Simulation summary

crystal, space group, case, method, remark, maximum stable defect charge q [e]
α-Al2O3, R-3c, Si on Al's site next to Zr on Al's site, HSE06 hybrid DFT, shallow levels aren't counted, 2